{"compound": "TiCrCo2Si2", "space_group": "I-42d, #122", "method": "r2SCAN meta-GGA", "calculated lowest direct bandgap [eV]": 0.47}
{"compound": "CsBa2SnS4Cl", "space_group": "I4/mcm, #140", "method": "HSE06 hybrid DFT", "calculated lowest direct bandgap [eV]": 3.44}
{"compound": "Pb2Bi2O4S", "space_group": "Cmmm, #65", "method": "HSE06 hybrid DFT", "calculated lowest direct bandgap [eV]": 1.24}
{"compound": "Pd3As5Br21", "space_group": "P-1, #2", "method": "HSE06 hybrid DFT", "calculated lowest direct bandgap [eV]": 2.03}
{"compound": "LiLuTe2", "space_group": "P-42_1m, #113", "method": "HSE06 hybrid DFT", "calculated lowest direct bandgap [eV]": 1.61}
{"compound": "CaLu2HfO6", "space_group": "R3, #146", "method": "HSE06 hybrid DFT", "calculated lowest direct bandgap [eV]": 6.18}
{"compound": "Na2Fe3O6", "space_group": "P-1, #2", "method": "r2SCAN meta-GGA", "calculated lowest direct bandgap [eV]": 0.91}
{"compound": "BePO3F", "space_group": "P31c, #159", "method": "HSE06 hybrid DFT", "calculated lowest direct bandgap [eV]": 7.79, "density [g/cm³]": 1.74, "signed distance to the hull of all other phases (positive above) [meV per atom]": 48}
{"compound": "LiPbF3", "space_group": "P4mm, #99", "method": "HSE06 hybrid DFT", "calculated lowest direct bandgap [eV]": 5.46}
{"compound": "BaCa2Br6", "space_group": "C2/c", "method": "r2SCAN+rVV10", "calculated lowest direct bandgap [eV]": 5.09}
{"compound": "lithium iron dioxide (LiFeO2)", "space_group": "Pnnm, #58", "method": "HSE06 hybrid DFT", "calculated lowest direct bandgap [eV]": 2.65, "density [g/cm³]": 4.55, "experiment": "LiFeO2 (cubic, Fm-3m): density 4.368 g/cm³ (single crystal)"}
{"compound": "Mn3As2", "space_group": "F-43m", "method": "r2SCAN meta-GGA", "calculated lowest direct bandgap [eV]": 0.23}
{"compound": "K2AuP", "space_group": "Cmcm", "method": "HSE06 hybrid DFT", "calculated lowest direct bandgap [eV]": 1.47, "density [g/cm³]": 4.43, "signed distance to the hull of all other phases (positive above) [meV per atom]": -54}
{"compound": "Cu2Pd4ThO8", "space_group": "I4/mmm", "method": "r2SCAN meta-GGA", "calculated lowest direct bandgap [eV]": 1.13}
{"compound": "MgGa2Te4", "space_group": "Pc, #7", "method": "HSE06 hybrid DFT", "calculated lowest direct bandgap [eV]": 2.32}
{"compound": "K2NiSb2", "space_group": "Cmcm", "method": "HSE06 hybrid DFT", "calculated lowest direct bandgap [eV]": 1.21}